Simulation summary

Task: estimate the r2SCAN+rVV10 result for Sc5O2 (space group #12).
Answer: shear modulus 38 GPa and elastic modulus 101 GPa